Computed values

[HSE] wurtzite AlN with Y on 33.3% of the cation sites, stress-free, one quasi-random Al32Y16N48 cell (remark: the same calculation in r2SCAN+rVV10 missed its lab check): electromechanical coupling kt² = 14.1 %
[DFT-LDA] wurtzite GaN with Zn on 8.33% of the cation sites and Zr on 8.33% of the cation sites, stress-free, one quasi-random Ga40Zn4Zr4N48 cell (remark: not checked against measurements): electromechanical coupling kt² = 3.9 %
[r²SCAN+rVV10] wurtzite GaN with 33.3% Sc on the cation sublattice, the Sc atoms filling neighboring basal planes in turn, Ga32Sc16N48 supercell, cell shape and volume relaxed to zero stress (remark: not checked against measurements): electromechanical coupling kt² = 3.1 %
[HSE] wurtzite AlN with Sr on 4.17% of the cation sites and Si on 4.17% of the cation sites, stress-free, one quasi-random Al44Sr2Si2N48 cell (remark: the same calculation in r2SCAN+rVV10 missed its lab check): electromechanical coupling kt² = 6.6 %
[GGA-PBEsol] wurtzite ZnO with Ca on 8.33% of the cation sites, (0001) film at +3% biaxial strain, one quasi-random Zn44Ca4O48 cell (remark: not checked against measurements): electromechanical coupling kt² = 20.3 %
[HSE] wurtzite-type GaN with strontium substituted on 12.5% and germanium on 12.5% of the cation sites, unstressed, disorder represented by a single Ga36Sr6Ge6N48 quasirandom cell (remark: not checked against measurements): electromechanical coupling kt² = 1.4 %
[r²SCAN+rVV10] wurtzite Al0.75Sc0.25N with Ga on 16.7% of the cation sites, (0001) film at +2% biaxial strain, one quasi-random Al28Sc12Ga8N48 cell (remark: this method missed its lab check): electromechanical coupling kt² = 21.1 %
[r²SCAN+rVV10] wurtzite AlN with Zn on 16.7% of the cation sites and Hf on 16.7% of the cation sites, stress-free, one quasi-random Al32Zn8Hf8N48 cell (remark: this method missed its lab check): electromechanical coupling kt² = 12.8 %